First-principles data

compound, system, theory, remark, Nb 3d core-level binding energy shift relative to substitutional Nb on the Hf site in charge state +1 [eV], Nb 3d initial-state CLS vs. Nb_Hf (q = +1) [eV], final-state screening term in ΔE_B(Nb 3d) relative to Nb_Hf(q = +1) [eV]
monoclinic HfO2, "Nb_Hf–Si_Hf pair, charge +1, atom: Nb with 7 O at 1.94 to 2.25 Å, part of the defect", r2SCAN ΔSCF, "such values missed their lab check, which had only other elements", -0.35, -0.38, 0.03